Simulation summary

At the HSE level, Fe on Ga's site next to Zn on Ga's site in β-Ga2O3 in C2/m (charge -1, spin 5/2, on the Ga site with 4 O at a mean 1.84 Å and the Ga site with 6 O at a mean 2.00 Å, about C1 symmetry, nucleus: Fe with 6 O at 1.88 to 2.17 Å, part of the defect and with the most spin) (remark: transition-metal guests' couplings missed their lab check; the orbital term is left out, and may be large) shows a principal value of A(⁵⁷Fe) closest to zero of -19.9 MHz, an intermediate-magnitude eigenvalue of the iron-57 hyperfine A-tensor of -20.1 MHz, a principal ⁵⁷Fe hyperfine coupling constant of largest magnitude of -20.2 MHz and a core-polarization contribution to the ⁵⁷Fe isotropic hyperfine coupling constant of -29.7 MHz. According to HSE, the point defect Fe_{La} in hexagonal La2O3 in No. 164 (charge 0, spin 5/2, about C3v symmetry, nucleus: Fe with 4 O at 1.90 to 1.93 Å, part of the defect and with the most spin) (remark: transition-metal guests' couplings missed their lab check; the orbital term is left out, and may be large) has a principal value of A(⁵⁷Fe) closest to zero of -16.1 MHz, an intermediate-magnitude eigenvalue of the iron-57 hyperfine A-tensor of -16.1 MHz, a principal ⁵⁷Fe hyperfine coupling constant of largest magnitude of -16.1 MHz and a core-polarization contribution to the ⁵⁷Fe isotropic hyperfine coupling constant of -28.1 MHz.